Calculated properties

SnCdCu2O4 (space group #12), biaxial ε∥ = +2%, (001) plane
functional: PBEsol
remark: doubtful
minimum first-shell distance around Cu: 1.860 angstrom
longest center-to-vertex distance in the Cu coordination polyhedron: 1.873 angstrom